Computed values

Compound, Space group, Case, Method, Remark, Result
zinc-blende SiGe, F-43m, "P on Ge's site next to a vacancy of Si, an ordered alloy, charge -1, spin 1, about C3v symmetry, nucleus: Si with 4 Ge at 2.40 to 2.43 Å, 2.43 Å from the atom with the most spin, mean of 6 alike", r²SCAN on HSE06 geometries, the ground state is unsure, net spin within the atom's Voronoi cell 0.060 electrons
"ZnO (wurtzite), Mg content 33.3% of cation sites", -, "stress-free, one quasi-random Zn32Mg16O48 cell", DFT-PBEsol, the same calculation in r2SCAN+rVV10 missed its lab check, "in-plane optical dielectric constant (perpendicular to c) 4.10; ε∞,∥ 4.19"